* orthorhombic dinickel silicide in Pnma, no. 62, freestanding [001]-oriented nanowire, 0.76 nm in diameter,, Ni20Si10 per period, 30 atoms in total: r2SCAN (remark: magnetic here, unlike the bulk, perhaps spuriously) average change in bond distances from the unrelaxed bulk cut to the optimized geometry -2.1 %, maximum internuclear distance across the wire 6.8 Å
* cubic metallic silver in Fm-3m, no. 225, freestanding [110]-oriented nanowire, 2.29 nm in diameter,, 69 atoms in one repeat length: r2SCAN average change in bond distances from the unrelaxed bulk cut to the optimized geometry -0.4 %, maximum internuclear distance across the wire 22.9 Å